Calculated properties

manganese monoboride (MnB) [I4₁/amd] / PBE / elastic shear modulus 177 GPa / Young's modulus 429 GPa
SmZrSb [I4/mmm] / r²SCAN / elastic shear modulus 41.3 GPa / Young's modulus 106 GPa
sodium ozonide (NaO₃) [Pmmn] / r²SCAN+rVV10 / elastic shear modulus 8 GPa / Young's modulus 21 GPa
Ti₂Al₅Si [I-4m2] / r²SCAN / elastic shear modulus 93 GPa / Young's modulus 221 GPa
KNaS [P4/nmm] / r²SCAN / elastic shear modulus 14.4 GPa / Young's modulus 36 GPa
LiNb₃O₂N₂ [P6₃/mmc] / r²SCAN / elastic shear modulus 135 GPa / Young's modulus 337 GPa
CsTl₄I₅ [Cmcm] / r²SCAN+rVV10 / elastic shear modulus 7 GPa / Young's modulus 19 GPa
Ti₃W₂Mo₄C₉ [R-3m] / r²SCAN / elastic shear modulus 242.5 GPa / Young's modulus 587 GPa